First-principles data

When Nb3Zn3N in Fd-3m is calculated with r²SCAN, the volume per atom is 14.0 A^3/atom.
When Bi4HgSe7 in P-3m1 is calculated with r²SCAN+rVV10, the ρ is 7.85 g/cm^3, the formation energy with respect to competing phases is 21 meV/atom and the energy of cohesion is 2.88 eV/atom.
When the TaVW (111) surface in P4/nmm, No. 129 is calculated with r²SCAN, the surface formation energy is 2.96 J m-2.
We ran r²SCAN+rVV10 on Cs₃GeTe₃ in C2/c, No. 15 and found that its ρ is 4.65 g/cm^3, its formation energy with respect to competing phases is -66 meV/atom and its energy of cohesion is 3.00 eV/atom.
We ran GGA-PBEsol on Sc₃₅FeSb₁₈P₁₈ in P3m1, No. 156 and found that its volume per atom is 20.9 A^3/atom.
When CuCd₂InS₄ in Pmn2₁, No. 31 is calculated with r²SCAN, the energy cost of the most favourable interchange of two atoms of different species is 0.24 eV.
We ran r²SCAN+rVV10 on the (001) surface of CsAsSe3 in P21 and found that its ionization potential (IP) is 5.42 eV.
When Cu3Hg2Ga3Te8 in P-4 is calculated with HSE, the calculated direct gap Eg^dir is 0.87 eV and the calculated Eg (with SOC) is 0.61 eV.
When the Cu₈AgAl₂₇As₁₈Se₁₈ (001) surface in P4̄m2, No. 115 is calculated with r²SCAN, the surface formation energy is 0.64 J m-2.
When Pt₃GaB in R32, No. 155 is calculated with r²SCAN, the bulk elastic modulus is 187 GPa.
We ran r²SCAN+rVV10 on the Ag₂GeTe₃ (100) surface in Imm2, No. 44 and found that its surface formation energy is 0.34 J m-2.
When the Ac₃Rh₂ (112̄6) surface in R3̄c, No. 167 is calculated with r²SCAN, the surface formation energy is 0.83 J m-2.